Simulation summary

crystal; symmetry; theory; remark; harmonic mean of the directional hole effective masses [mₑ]
Mo2CaO6; C2/m, monoclinic; DFT (PBEsol); doubtful: the gap is so narrow that the bands may be inverted; 2.255